Calculated properties

1. HfMoCN [P3m1, No. 156], (11-20) slab, t_film = 4.5 Å: LDA (remark: doubtful: it includes the strain energy of another functional's geometry) surface energy 3.25 J/m2
2. Bi2Se3 [Pnma], (100) surface, 5.8 Å film: PBEsol surface energy 0.14 J/m2
3. Mg5ZnO6 (magnesium zinc oxide) [P31m, No. 157], (10-10) slab, t_film = 5.0 Å: MACE-MPA-0+D3(BJ) (machine-learned potential) surface energy 1.70 J/m2
4. PdGa2Al2Ge (palladium gallium aluminum germanide) [R3m, No. 160], (11-20) slab, t_film = 8.6 Å: PET-OMat-S (machine-learned potential) surface energy 0.69 J/m2
5. PdAu [R-3m], (11-20) surface, 9.9 Å film: PET-OMAD-S (machine-learned potential) surface energy 1.59 J/m2
6. Zr2AlC MAX phase [P63/mmc], (11-20) surface, 4.9 Å film: PBE (remark: doubtful: it includes the strain energy of another functional's geometry) surface energy 2.14 J/m2
7. InAlN2 [P3m1], (11-20) surface, 6.6 Å film: PBEsol surface energy 1.52 J/m2
8. zinc-blende GaN [F-43m], (110) surface, 8.1 Å film: WC (remark: doubtful: it includes the strain energy of another functional's geometry) surface energy 2.02 J/m2
9. LiZn intermetallic [Pm-3m, No. 221], (110) slab, t_film = 8.6 Å: PBEsol surface energy 0.66 J/m2
10. SrAlSnH (strontium aluminum tin hydride) [P3m1, No. 156], (11-20) slab, t_film = 8.9 Å: SCAN (remark: doubtful: it includes the strain energy of another functional's geometry) surface energy 0.83 J/m2
11. CsCl-type AgCd, (110) slab, t_film = 11.7 Å: PBEsol surface energy 0.90 J/m2
12. SnSiO4 [Pmn21, No. 31], (100) slab, t_film = 8.9 Å: PBE (remark: doubtful: it includes the strain energy of another functional's geometry) surface energy 1.20 J/m2